{"compound": "NaAg2LaCl6", "space_group": "R-3", "method": "r2SCAN+rVV10 shifted to the HSE06 gap", "refractive index in the long-wavelength limit": 1.79, "ε_inf": 3.21, "refractive index n (λ = 589 nm)": 1.82, "long-wavelength birefringence": 0.039, "589 nm birefringence": 0.043, "Vd": 36}
{"compound": "KZnNpO5 (potassium zinc neptunium oxide)", "space_group": "C2/c", "method": "r2SCAN shifted to the HSE06 gap+SOC", "refractive index in the long-wavelength limit": 2.05, "ε_inf": 4.19, "refractive index n (λ = 589 nm)": 2.16, "long-wavelength birefringence": 0.032, "589 nm birefringence": 0.044, "photon energy at which the direct absorption coefficient reaches 1 μm⁻¹ [eV]": 2.65}
{"compound": "Cs2UTeI5", "space_group": "I4mm", "method": "r2SCAN+U shifted to the HSE06 gap", "refractive index in the long-wavelength limit": 2.25, "ε_inf": 5.05, "refractive index n (λ = 589 nm)": 2.21, "long-wavelength birefringence": 0.306, "589 nm birefringence": 0.256, "photon energy at which the direct absorption coefficient reaches 1 μm⁻¹ [eV]": 1.28}
{"compound": "KCu4(PO4)3", "space_group": "P-1", "method": "r2SCAN shifted to the HSE06 gap", "refractive index in the long-wavelength limit": 1.77, "ε_inf": 3.13, "refractive index n (λ = 589 nm)": 1.81, "long-wavelength birefringence": 0.123, "589 nm birefringence": 0.145, "Vd": 23}
{"compound": "La5Si3N9", "space_group": "Cmce", "method": "r2SCAN shifted to the HSE06 gap", "refractive index in the long-wavelength limit": 2.51, "ε_inf": 6.29, "refractive index n (λ = 589 nm)": 2.64, "long-wavelength birefringence": 0.063, "589 nm birefringence": 0.082, "Vd": 14}
{"compound": "C38H32O4Si4", "space_group": "P-1", "method": "r2SCAN+rVV10 shifted to the HSE06 gap", "refractive index in the long-wavelength limit": 1.82, "ε_inf": 3.29, "refractive index n (λ = 589 nm)": 1.88, "long-wavelength birefringence": 0.331, "589 nm birefringence": 0.404, "Vd": 17}
{"compound": "Na4LiVCl8 (sodium lithium vanadium chloride)", "space_group": "Cmmm", "method": "r2SCAN+U shifted to the HSE06 gap", "refractive index in the long-wavelength limit": 1.63, "ε_inf": 2.66, "refractive index n (λ = 589 nm)": 1.66, "long-wavelength birefringence": 0.054, "589 nm birefringence": 0.067, "Vd": 31}
{"compound": "Cs3YF6 (cesium yttrium fluoride)", "space_group": "P21/c", "method": "r2SCAN shifted to the HSE06 gap", "refractive index in the long-wavelength limit": 1.47, "ε_inf": 2.17, "refractive index n (λ = 589 nm)": 1.48, "long-wavelength birefringence": 0.002, "589 nm birefringence": 0.003, "Vd": 83}
{"compound": "C18H18Eu2N2O22", "space_group": "P-1", "method": "r2SCAN+rVV10 shifted to the HSE06 gap", "refractive index in the long-wavelength limit": 1.68, "ε_inf": 2.82, "refractive index n (λ = 589 nm)": 1.72, "long-wavelength birefringence": 0.206, "589 nm birefringence": 0.219, "Vd": 15}
{"compound": "cubic double perovskite Ba2DyOsO6", "method": "r2SCAN shifted to the HSE06 gap", "remark": "4f levels left out", "refractive index in the long-wavelength limit": 2.22, "ε_inf": 4.91, "refractive index n (λ = 589 nm)": 2.37, "photon energy at which the direct absorption coefficient reaches 1 μm⁻¹ [eV]": 2.79, "computed onset energy in excess of the band gap Eg [eV]": 0.90, "photon energy at which the direct absorption coefficient reaches 10 μm⁻¹ [eV]": 2.88}
{"compound": "Ca7Cu17O24 (calcium copper oxide)", "space_group": "Pm", "method": "r2SCAN shifted to the HSE06 gap", "refractive index in the long-wavelength limit": 2.41, "ε_inf": 5.79, "refractive index n (λ = 589 nm)": 2.64, "long-wavelength birefringence": 1.047, "589 nm birefringence": 1.437, "photon energy at which the direct absorption coefficient reaches 1 μm⁻¹ [eV]": 3.12}
{"compound": "FeO (iron oxide)", "space_group": "C2/c", "method": "r2SCAN+U shifted to the HSE06 gap", "refractive index in the long-wavelength limit": 2.18, "ε_inf": 4.75, "refractive index n (λ = 589 nm)": 2.26, "long-wavelength birefringence": 0.050, "589 nm birefringence": 0.071, "photon energy at which the direct absorption coefficient reaches 1 μm⁻¹ [eV]": 3.41, "experiment": "FeO (Fm-3m): refractive index = 2.32 (at 589 nm, approximate value), electronic permittivity = 11.13 (298 K, IR reflectivity)"}